* an intermediate of the gas-phase ligand exchange WO(CH3)2F2 + Al(CH3)3 → WO(CH3)3F + Al(CH3)2F, singlet, with both the old and the new bonds: ωB97X-V W-F distance (bond that the reaction breaks) 2.25 Å, W-F Mayer bond order (bond that the reaction breaks) 0.27, Al-C distance (bond that the reaction breaks) 2.20 Å, Al-C Mayer bond order (bond that the reaction breaks) 0.44, W-C distance (bond that the reaction forms) 2.34 Å, W-C Mayer bond order (bond that the reaction forms) 0.75
* diffusion of the pair of substitutional S and a vacancy on Ir sites along the Σ3 (112)[1-10] symmetric tilt grain boundary in CsCl-type IrAl: r2SCAN meta-GGA (remark: not checked against measurements) segregation energy from the same defect in bulk IrAl (negative if bound) -1.17 eV
* In-doped wurtzite ZnO with In on 8.33% of cation sites and charge-compensating vacancies on 4.17% of cation sites, stress-free, Zn42In4O48 SQS supercell, one configuration, monodomain: r2SCAN meta-GGA (remark: the same calculation in r2SCAN+rVV10 missed its lab check) piezoelectric constant d33 27.9 pm/V, piezoelectric constant d31 -10.4 pm/V, piezoelectric constant d15 -11.9 pm/V, piezoelectric constant d33,f of a clamped film (along c) 14.74 pm/V
* the reaction HCl* → Cl* + H* on Ru(0001) precovered with 6.9 Cl per nm², 1.02 nm² cell: r2SCAN+rVV10//rev-vdW-DF2 (remark: the same calculation in rev-vdW-DF2 missed its lab check on clean surfaces' barriers; the saddle is mainly another motion than the bond's breaking; it binds differently on the clean surface; the clean surface's value is doubtful) energy of the transition state less that on the clean surface, both relative to the gas 0.25 eV